Calculated properties

Zr2NiAs2 (No. 194) (relaxed using the r2SCAN functional) was studied in PBEsol + Boltzmann transport with a constant mean free path (remark: the same calculation in r2SCAN missed its lab check), where its ordinary low-field Hall coefficient RH for B ∥ a at 295 K (negative for electrons) equals -29.5 ×10⁻¹⁰ m³/C, its low-field ordinary Hall coeff. (295 K, B ∥ c, n-type negative) equals -28.8 ×10⁻¹⁰ m³/C and its direction-averaged initial slope dρ_H/dB of the ordinary Hall resistivity at 295 K (negative if electron-like) equals -29.3 ×10⁻¹⁰ m³/C.
Tetrakis(dimethylamido)hafnium adsorbed on a full inhibitor layer of 1,2,4-triazole (bound by triazole + OH* → C2H2N3* + H2O; 4.2 per nm²), less one molecule per cell, on amorphous HfO2 with 6.7 OH per nm² (1.19 nm² cell) was studied in transition-state theory on ωB97M-V//r²SCAN+rVV10 (remark: not checked against measurements; one patch of a glass that a learned potential made; with estimated vibrations), where its log10[k_des,mol (s⁻¹)] at 150 °C equals 11.1.
A surface O atom (bonded to 2 Si, and to Hf of the adsorbate; 0.7 Å below the adsorbate-free surface's top heavy atom) beside intact adsorbed Hf(NEtMe)4 on amorphous SiO2 with 4.1 OH per nm² (coverage 0.69 per nm²) was studied in r²SCAN ΔSCF on r²SCAN+rVV10 geometries (remark: its lab check passed, but had no case like this; one small patch, and a learned potential made the glass; the surface is metastable, as it has a lower form; at best metastable, as a reacted form is lower), where its O 1s core ionization energy (relative to the vacuum level of the surface with no adsorbate, calibrated using one experimental peak) equals 537.37 eV, its O 1s binding energy shift relative to the substrate peak equals -0.83 eV, its initial-state term of ΔEB(O 1s) relative to the substrate line equals -0.28 eV and its final-state contribution to the O 1s core-level shift relative to the substrate peak equals -0.55 eV.
the reaction Ir(acac)3(g) + 3/2 Si2H6(g) → Ir(s) + 3 SiH3OC(CH3)(CHC(CH3)(O))(g) (acac: acetylacetonate) was studied in optB88-vdW//rev-vdW-DF2 (remark: this method missed its lab check, putting depositions too far uphill), where its electronic reaction energy ΔEr equals -1.88 eV, its reaction free energy at 200 °C with each gas at 1 bar equals -2.46 eV, its reaction free energy at 300 °C with each gas at 1 bar equals -2.59 eV and its reaction free energy at 400 °C with each gas at 1 bar equals -2.71 eV.